bare Ru(0001) slab, reaction Ru(chd)(CO)3 → Ru(chd)(CO)2* + CO* (Ru(chd)(CO)3 = tricarbonyl(1,3-cyclohexadiene)ruthenium) at a full inhibitor layer of 3-hexyne (bound by hexyne → C6H9* + ½ H2; 3.2 per nm²), less one molecule per cell,, simulation cell cross-section 1.57 nm² by r2SCAN+rVV10 (remark: other bonds change too; the inhibitors move aside, over an unknown barrier) -> transition-state Bader charge of the reacting C atom 0.69 e
α-cristobalite SiO2(101) with 4.9 single silanols per nm², reaction O-InMe2* + H → O-InMe(CH2)* + H2 (hydrogen abstraction by a radical; following O-H* + InMe3 → O-InMe2* + CH4; the grafted In is bonded to one O and one OH of the surface), 1.63 nm² cell by r2SCAN+rVV10 (remark: charges from the smooth valence density) -> transition-state Bader charge of the reacting carbon atom -0.44 e
bare Cu(111) slab, reaction SiH3(NiPr2) → C6H16NSi* + H* (by C-H scission; SiH3(NiPr2) = (diisopropylamino)silane), simulation cell cross-section 0.88 nm² by r2SCAN+rVV10 -> transition-state Bader charge of the reacting C atom 0.53 e, transition-state Bader charge of the reacting H atom -0.27 e
bare Mo(110) slab, reaction BuNH2 → C4H10N* + H* (by C-H scission; BuNH2 = butylamine), simulation cell cross-section 1.12 nm² by r2SCAN+rVV10 -> transition-state Bader charge of the reacting C atom -0.20 e, transition-state Bader charge of the reacting H atom -0.20 e